Computed values

DFT-r2SCAN gives an In atom (bonded to 5 O; 3.75 Å from the defect) at an O vacancy holding two H (charge +2; as one H on metal and a hydroxyl; the missing O was bonded to 3 In and 1 Ga; nearest metals In at 2.1 Å, In at 2.2 Å, Ga at 2.4 Å, In at 2.4 Å and Ga at 3.7 Å) in amorphous In-Ga-Zn-O (In:Ga:Zn = 3:2:1) (remark: not checked against measurements; a learned potential made the glass; without the cell's charged background, about 0.2 eV higher per unit of positive charge; with the core hole its sign may differ) an In 1s binding energy shift without final-state effects, relative to the In average in the defect-free film of -0.12 eV and an initial-state In 1s core-level binding energy shift relative to the same atom in the defect-free structure of 0.00 eV.
DFT-r2SCAN gives an In atom (bonded to 5 O; 3.04 Å from the defect) at interstitial H (charge +1; as a hydroxyl; nearest metals In at 2.6 Å, In at 2.7 Å, In at 2.8 Å, In at 2.9 Å and In at 3.0 Å) in non-crystalline In-Zn oxide of metal composition In:Zn = 5:1 (remark: not checked against measurements; a learned potential made the glass; without the cell's charged background, about 0.2 eV higher per unit of positive charge; with the core hole its sign may differ) an In 1s binding energy shift without final-state effects, relative to the In average in the defect-free film of -0.15 eV and an initial-state In 1s core-level binding energy shift relative to the same atom in the defect-free structure of 0.18 eV.
DFT-r2SCAN gives an In atom (bonded to 5 O; to 6 O without the defect; 2.45 Å from the defect) at an O vacancy holding two H (charge +2; as one H on metal and a hydroxyl; the missing O was bonded to 3 In; nearest metals In at 2.2 Å, In at 2.3 Å, In at 2.4 Å, In at 3.2 Å and In at 3.2 Å) in amorphous In2O3 (a-In2O3) (remark: not checked against measurements; a learned potential made the glass; without the cell's charged background, about 0.2 eV higher per unit of positive charge; with the core hole its sign may differ) an In 1s binding energy shift without final-state effects, relative to the In average in the defect-free film of 0.67 eV and an initial-state In 1s core-level binding energy shift relative to the same atom in the defect-free structure of 0.43 eV.